| compound | symmetry | functional | E_form [eV per atom] |
|---|---|---|---|
| Ra2LaReO6 | Fm-3m | PBE0 | -2.60 |
| K2CoMnS4 | C2, no. 5 | DFT-r2SCAN | -1.01 |